Computed values

formula	system	functional	remark	energy change from the stoichiometric interface (relative to H2 at 0 K, uncorrected) [eV per H added]
a shorted capacitor of polar (Pca21) Hf0.5Zr0.5O2 (001) between N-ended TiN(111) electrodes	8 cation planes thick, ordered alloy, rock-salt TiN strained to fit the film, abrupt single-domain model, polarization counted from cubic fluorite, with 1/2 H added for each outermost cation at its top interface, polarized toward the top interface	LDA on r2SCAN+rVV10 geometries	not checked against measurements; an electrode reconstructed; an electrode reconstructed in the reference capacitor; includes any change in the interface's reconstruction	-0.93